{"compound": "K3Sr2PuO6", "space_group": "C2/m", "method": "DFT-r2SCAN", "formation energy [eV per atom]": -2.59}
{"compound": "Cs2CoMnS4", "space_group": "Fddd", "method": "r2SCAN+SOC", "magnetic anisotropy constant [MJ/m³]": 0.011, "magnetic anisotropy energy [meV per magnetic atom]": 0.0075}
{"compound": "silver gold fluoride (Ag7AuF12)", "space_group": "#71", "method": "DFT-r2SCAN", "volume [Å³ per atom]": 15.4}
{"compound": "LaCeO2Te", "space_group": "I4mm", "method": "DFT-r2SCAN", "electron density of states mass [m_e]": 1.2, "effective density of conduction states at 300 K [per cm³]": 3.2e+19, "distance to the next conduction band of its spin [eV]": 0.20, "distance to the conduction bottom of the other spin [eV]": 0.51, "hole mass [m_e]": 33, "hole density of states mass [m_e]": 16}
{"compound": "lithium iron(III) pyrophosphate", "space_group": "#4", "method": "r2SCAN+U", "field gradient Vzz (Li) [×10²¹ V/m²]": 0.16, "field gradient's asymmetry (Li)": 0.57, "quadrupole coupling size (Li) [MHz]": 0.155, "highest NQR line (Li) [MHz]": 0.081, "field gradient Vzz (Fe) [×10²¹ V/m²]": 1.81, "field gradient's asymmetry (Fe)": 0.11}
{"compound": "Co(H2SeO3)2Cl2·2H2O", "space_group": "P21/c", "method": "r2SCAN+U+rVV10", "electron mass (along b) [m_e]": 9.4, "electron mass (at 12° from a) [m_e]": 21}
{"compound": "intermetallic MnPd9In2", "space_group": "#123", "method": "DFT-r2SCAN", "shear modulus [GPa]": 46.3, "Young's modulus [GPa]": 127, "Poisson ratio": 0.37, "density [g/cm³]": 11, "hydrostatic bulk modulus [GPa]": 161, "universal anisotropy index": 1.7}
{"compound": "RbCu(SO4)2", "space_group": "#2", "method": "DFT-r2SCAN", "hole mass (at 4° from b) [m_e]": 3.5, "hole mass (at 5° from the normal to the bc plane) [m_e]": 10}